Relaxed structures from a DFT study of CoCp2 adsorbed on GaN(0001), with OH on three in four of the top Ga atoms and H2O on the rest

They can include metastable forms and reference structures, such as a clean host or a free molecule. Learned potentials proposed many of the starting structures, and made any amorphous part.

A slab (C10CoGa48H34N48O12, net moment 1 μB), relaxed in r2SCAN+rVV10 with the first 57 atoms held:
153
Lattice="11.0056 0 0 -5.5028 9.5311 0 0 0 33" pbc="T T F"
H 1.828 0.011 5
H -0.904 1.588 5.001
H 1.827 3.166 5.001
H 7.331 3.188 5
H 4.599 4.765 5.001
H 7.33 6.343 5
H 1.828 6.365 5.001
H -0.904 7.942 5.001
H 1.827 9.52 5.001
N 7.339 0.003 6.021
N 4.586 1.588 5.954
N 10.085 1.588 6.021
N 1.836 3.18 6.021
N 7.339 3.174 6.02
N -0.917 4.766 5.954
N 4.582 4.765 6.021
N -3.667 6.357 6.02
N 1.836 6.351 6.021
N -0.921 7.942 6.021
N 4.586 7.942 5.954
N -3.667 9.528 6.02
Ga 3.708 0.068 6.604
Ga 0.917 1.588 6.64
Ga 6.341 1.589 6.604
Ga 3.708 3.109 6.604
Ga -1.795 3.245 6.604
Ga 0.839 4.766 6.604
Ga 6.42 4.765 6.64
Ga -1.795 6.286 6.604
Ga 3.708 6.422 6.604
Ga 0.917 7.942 6.64
Ga 6.342 7.943 6.604
Ga 3.708 9.463 6.603
N 3.668 0 8.56
N 9.171 0 8.56
N 0.917 1.589 8.56
N 6.42 1.589 8.56
N -1.834 3.177 8.56
N 3.668 3.177 8.56
N 0.917 4.766 8.56
N 6.42 4.766 8.56
N -1.834 6.354 8.56
N 3.668 6.354 8.56
N -4.586 7.943 8.56
N 0.917 7.943 8.56
Ga 1.834 0 9.198
Ga 7.337 0 9.198
Ga -0.917 1.589 9.198
Ga 4.586 1.589 9.198
Ga 1.834 3.177 9.198
Ga 7.337 3.177 9.198
Ga -0.917 4.766 9.198
Ga 4.586 4.766 9.198
Ga -3.668 6.354 9.198
Ga 1.834 6.354 9.198
Ga -0.917 7.943 9.198
Ga 4.586 7.943 9.198
N -0.913 1.603 11.136
N 1.837 3.172 11.148
N 7.334 3.163 11.146
N -0.917 4.775 11.145
N 4.588 4.769 11.146
N 7.339 6.342 11.137
N 1.828 6.355 11.144
N -0.913 7.944 11.147
N 4.584 7.955 11.14
N -3.668 9.527 11.135
N 4.587 1.59 11.156
N 1.825 9.527 11.152
Ga 9.167 0.023 11.772
Ga 0.917 1.577 11.78
Ga 6.417 1.58 11.82
Ga -1.835 3.191 11.79
Ga 3.673 3.178 11.784
Ga 0.914 4.763 11.787
Ga 6.429 4.753 11.784
Ga -1.836 6.361 11.798
Ga 3.664 6.367 11.762
Ga -4.58 7.932 11.767
Ga 0.914 7.938 11.814
Ga -1.837 9.529 11.793
N 9.179 0.044 13.713
N 0.927 1.57 13.719
N -1.837 3.205 13.726
N 6.425 4.736 13.724
N 0.922 4.751 13.74
N -1.849 6.366 13.744
N 3.674 6.383 13.71
N 6.422 7.919 13.705
N -1.85 9.53 13.732
N 6.409 1.564 13.792
N 3.675 3.199 13.758
N 0.917 7.921 13.767
Ga 1.829 3.162 14.302
Ga 4.601 4.794 14.285
Ga 4.594 7.978 14.257
Ga -0.906 1.632 14.364
Ga 4.563 1.577 14.39
Ga 7.352 3.159 14.405
Ga -0.924 4.785 14.388
Ga 1.847 6.335 14.389
Ga 7.327 6.339 14.377
Ga -0.933 7.949 14.399
Ga -3.677 9.508 14.375
Ga 1.853 9.506 14.4
O 4.236 1.654 16.216
O -0.658 1.872 16.174
O 1.927 2.849 16.232
O 7.556 3.17 16.23
O -0.813 5.117 16.192
O 4.649 5.075 16.205
O 2.201 6.127 16.189
O 6.998 6.274 16.204
O -0.997 8.168 16.221
O 4.638 8.205 16.186
O 2.211 9.334 16.207
O -3.98 9.391 16.203
H 2.782 2.302 16.392
H 3.801 5.553 16.446
H 5.485 5.622 16.394
H 3.798 8.701 16.422
H 5.476 8.731 16.394
H 1.126 2.323 16.48
H 4.279 0.754 16.58
H 9.504 2.11 16.589
H 7.571 5.599 16.596
H 1.439 5.729 16.631
H -3.377 8.728 16.572
H 1.542 8.785 16.636
H 6.823 2.721 16.669
H -0.866 4.299 16.695
H -0.975 7.303 16.654
H 8.665 0.569 18.238
H 0.349 0.566 18.305
H 8.695 3.843 18.278
H 0.396 3.926 18.483
C 9.284 0.519 19.123
C 10.696 0.501 19.158
C -1.726 3.868 19.188
C -0.318 3.918 19.294
Co -1.073 2.171 20.184
C 0.078 0.515 20.534
C 8.8 0.468 20.479
C 8.736 3.819 20.521
C 0.009 3.835 20.685
H 7.761 0.471 20.772
H 7.685 3.77 20.763
H 1.094 0.548 20.898
H 1.009 3.812 21.092
C 9.912 0.416 21.347
C -1.201 3.856 21.443
H 9.884 0.398 22.425
H -1.279 3.813 22.518
